At the r2SCAN, against HSE06's band edges level, a K-on-Cd substitution (KCd) in Cd₅OS₄ [No. 119] shows a donor depth below Ec of 1.02 eV, a defect acceptor level above the valence band edge of 0.72 eV, a trap depth of the deepest defect level, relative to the nearest band edge of 0.72 eV, a defect PL peak position of 0.49 eV and a classical capture barrier of 0.10 eV.